Calculated properties

| Crystal | Space group | System | Theory | Remark | Result | observed |
|---|---|---|---|---|---|---|
| Ca2GeO4 (calcium orthogermanate) | Fddd | - | HISS | - | calculated smallest valence-to-conduction band gap at the same k-point 6.413 eV | - |
| Al2GaBP4 | P3m1 | biaxially strained by +1.5% in the (0001) plane | hybrid DFT (HSE06) | - | calculated smallest valence-to-conduction band gap at the same k-point 1.429 eV | - |
| BiSrBO4 | C2/m | - | DFT (LDA) | - | calculated smallest valence-to-conduction band gap at the same k-point 3.192 eV | - |
| InB5P6 | R3 | - | hybrid DFT (HSE06) | - | calculated smallest valence-to-conduction band gap at the same k-point 2.308 eV | - |
| Cs2K3NaH4Br2 | Amm2 | - | hybrid DFT (HSE06) | - | calculated smallest valence-to-conduction band gap at the same k-point 3.473 eV | - |
| ordered Si0.5Ge0.5O2 | Cc | +1.6% biaxial strain parallel to (001), zero out-of-plane strain | DFT (r2SCAN) | - | calculated smallest valence-to-conduction band gap at the same k-point 5.395 eV | - |
| CaSr2BaTe4 | P2/m | - | DFT (r2SCAN) | - | calculated smallest valence-to-conduction band gap at the same k-point 2.036 eV | - |
| ordered Sc0.25Al0.75N | Pm | - | DD-RSH-CAM | - | calculated smallest valence-to-conduction band gap at the same k-point 5.547 eV | - |
| SrAg2SiS3Se | P1 | on the lattice of BaAg2SiS3Se | DFT (r2SCAN) | - | calculated smallest valence-to-conduction band gap at the same k-point 1.532 eV | - |
| RhAgRb2H6 | P-3m1 | biaxially strained by -3% in the (0001) plane | optB88-vdW | - | calculated smallest valence-to-conduction band gap at the same k-point 2.606 eV | - |
| HgAlSI | P3m1 | - | rSCAN | - | calculated smallest valence-to-conduction band gap at the same k-point 1.053 eV | - |
| AuSr2O2Br | R-3m | at the lattice parameters of Sr2AgO2Br | hybrid DFT (HSE06) | - | calculated smallest valence-to-conduction band gap at the same k-point 4.019 eV | - |
| ZnCd4SSe4 | Imm2 | +4.5% shear strain between [100] and [010] | DD-RSH-CAM | - | calculated smallest valence-to-conduction band gap at the same k-point 1.753 eV | - |
| K2BaSrI6 | R3 | -1% biaxial strain in the (0001) plane | LAK | - | calculated smallest valence-to-conduction band gap at the same k-point 4.611 eV | - |
| Li2KF3 | I4/mmm | - | DFT (LDA) | - | calculated smallest valence-to-conduction band gap at the same k-point 7.142 eV | - |
| LaCu2BiO2Se2 | P4mm | +1.5% biaxial strain in the (100) plane | hybrid DFT (HSE06) | - | calculated smallest valence-to-conduction band gap at the same k-point 0.907 eV; ΔE vs. the undeformed cell 3.580 meV per atom; mean biaxial stress (tension positive) 2.108 GPa | - |
| HfBaN2O8 | C2/m | - | hybrid DFT (HSE06) | - | calculated smallest valence-to-conduction band gap at the same k-point 5.197 eV | - |
| Ga3InNP2As | Pmm2 | - | CAM-B3LYP | - | calculated smallest valence-to-conduction band gap at the same k-point 3.222 eV | - |
| Bi2Ca2Sr3O2 | P-4m2 | - | DFT (PBEsol) | - | calculated smallest valence-to-conduction band gap at the same k-point 0.521 eV | - |
| Hf3N4 (hafnium(IV) nitride) | C2/m | biaxially strained by -0.75% in the (001) plane | DFT (r2SCAN) | - | calculated smallest valence-to-conduction band gap at the same k-point 1.296 eV | unstrained Hf3N4 (cubic Th3P4 type, I-43d): band gap = 1.8 eV (nearly direct; spectroscopy combined with theory, soft X-ray spectroscopy) |
| Ta2ScLaO8 | C2 | at the lattice parameters of LaLuTa2O8 | DFT (PBEsol) | - | calculated smallest valence-to-conduction band gap at the same k-point 3.713 eV | - |
| R-niobium(V) oxide | C2/m | uniaxially strained by -1% along [010] | DFT (r2SCAN) | - | calculated smallest valence-to-conduction band gap at the same k-point 3.340 eV | unstrained Nb2O5 (orthorhombic, Pbam): band gap = 3.5 eV |
| SnB2ZrS3O3 | P1 | - | PBE0-1/3 | - | calculated smallest valence-to-conduction band gap at the same k-point 4.446 eV; Voigt–Reuss–Hill shear modulus 19.62 GPa; polycrystalline Young's modulus (Hill) 50.84 GPa; Poisson's ratio ν_H in the Hill approximation 0.296; polycrystalline longitudinal elastic wave velocity v_l 4.426 km s⁻¹; aggregate shear-wave velocity V_S 2.385 km s⁻¹ | - |
| AuLaOS | Cmme | - | hybrid DFT (HSE06) | - | calculated smallest valence-to-conduction band gap at the same k-point 1.707 eV | - |
| Cs5F4Br | C2/m | - | hybrid DFT (HSE06) | - | calculated smallest valence-to-conduction band gap at the same k-point 5.388 eV | - |
| VRb3Se4 | I-43m | - | DD-r2SCANH | - | calculated smallest valence-to-conduction band gap at the same k-point 3.070 eV | - |
| HfGeO4 (hafnium germanate) | I41/amd | at the lattice parameters of HfSiO4 | B1WC | - | calculated smallest valence-to-conduction band gap at the same k-point 6.682 eV | - |
| Sr3Ga3Ge2SbO14 | P321 | +3% biaxial strain in the (0001) plane, other dimensions held | evGW@r2SCAN | - | calculated smallest valence-to-conduction band gap at the same k-point 5.990 eV | - |
| MgCd3S3Se | P3m1 | at 1 GPa | hybrid DFT (HSE06) | - | calculated smallest valence-to-conduction band gap at the same k-point 2.047 eV | - |
| RbCsSe | F-43m | at the lattice parameters of CsRbTe | RS-DDH | - | calculated smallest valence-to-conduction band gap at the same k-point 3.400 eV | - |
| HgO (mercury(II) oxide) | Pmmn | - | hybrid DFT (HSE06) | - | calculated smallest valence-to-conduction band gap at the same k-point 2.004 eV | - |
| GaPSe4 | P-42c | at 1 GPa | PBEsol+D3(BJ) | doubtful: it relaxed to a cell whose proportions differ from the given one's by over 8% | calculated smallest valence-to-conduction band gap at the same k-point 0.872 eV | - |